r2SCAN+rVV10 gives As_Cd in zinc-blende CdTe [F4̄3m, No. 216] a nearest-neighbour distance d_NN of As (neighbour: Te), charge 0 of 2.76 Å and an As off-site displacement, q = 0 of 0.77 Å.